Calculated properties

optB88-vdW//rev-vdW-DF2 gives CH3CH2I(ads) on Ru(0001) at a preadsorbed TMM coverage of 2.9 nm⁻² (1.02 nm² cell, tmm: trimethylenemethane) (remark: the same calculation in rev-vdW-DF2 missed its lab check on clean surfaces; it binds differently on the clean surface) an adsorption energy penalty vs. the clean surface (positive = weaker binding) of 0.93 eV.

RPBE//rev-vdW-DF2 gives adsorbed CH3CH2I on Me-amd-precovered (2.5 nm⁻²) Rh(111) (1.57 nm² cell, Me-amd: N,N'-dimethylacetamidinate) (remark: the same calculation in rev-vdW-DF2 missed its lab check on clean surfaces; the clean surface's cell may differ in width) an adsorption energy penalty vs. the clean surface (positive = weaker binding) of 0.79 eV.